Simulation summary

formula & space group & case & functional & result \\
\hline
Mg2NbRh4In & P4/mmm & Ge substituting for In, 1 in 4 & PET-OMat-S (machine-learned potential) & substitutional energy 0.0 eV \\
(11-20) CdBiSb surface & P3m1 & d_slab = 12.8 Å & r2SCAN & vacuum work function 4.3 eV \\
(101) PtTe surface & P42/mmc & d_slab = 10.2 Å & r2SCAN & γ_surf 0.6 J m-2 \\
Hf6Ta4AlGaC4 & Cm & - & PBEsol & DOS within ~0.4 eV of E_F 0.568 states/eV per atom; mixing energy relative to Hf3Ta2AlC2 and Hf3Ta2GaC2 in the P3m1 structure 2.332 meV/atom \\